Simulation summary

[PET-OMAD-S (machine-learned potential)] Al5As4Bi (I-4, No. 82): shear modulus (Hill average) = 32.74 GPa, Young's modulus (Hill average) = 83.25 GPa, elastic constant C11 = 97.15 GPa, elastic constant C12 = 38.14 GPa, elastic constant C13 = 46.24 GPa, elastic constant C33 = 90.24 GPa
[PBEsol] IrCuO4 (Cmmm): calculated band gap = 0.0 eV
[r2SCAN] La2NiAlO6 (R-3), spins alternating (10-11) planes: largest spin moment on one atom = 0.890 μB, energy relative to the ferromagnetic start = -101.6 meV per Ni atom
[rVV10] COSe (R3m, No. 160), ε_biax = +3% in the (10-10) plane: lowest optical phonon at the zone centre (negative if imaginary) = 83.58 cm⁻¹
[rMS-RPBEl] La3B2C2N2 (C2/m, No. 12), ε_biax = -0.5% in the (100) plane: density of states within about 0.2 eV of the Fermi level = 0.220 states/eV per atom
[PBEsol] BaCaAl4O8 (Pm, No. 6), ε_biax = -2.25% in the (100) plane: volume = 11 Å³/atom
[rev-vdW-DF2] ordered GeSe0.25Te0.75 (Pm, No. 6), +1.6% [100] uniaxial strain (remark: doubtful: the gap is so narrow that the bands may be inverted): hole mass (harmonic mean over directions) = 0.117 m_e
[HSE06] ordered In0.75Ga0.25Sb (I-42m, No. 121), -2% [110] uniaxial strain: calculated smallest direct gap = 0.271 eV